First-principles data

Sc5Rh2 (C2/c, monoclinic) / r²SCAN / stiffness coefficient c46 -5.9 GPa
Ca6RhPt (Amm2) / r2SCAN+rVV10 / stiffness coefficient c44 20.4 GPa / stiffness coefficient c55 14.7 GPa / stiffness coefficient c66 25.5 GPa
AgZn2F6 (C2/m) / r²SCAN (remark: elastically unstable) / stiffness coefficient c46 20.9 GPa
SrFePtO6 (P312, trigonal) / r²SCAN / stiffness coefficient c11 215 GPa / stiffness coefficient c12 115 GPa / stiffness coefficient c13 69.1 GPa / stiffness coefficient c33 120 GPa / stiffness coefficient c44 41.8 GPa / stiffness coefficient c15 -17.7 GPa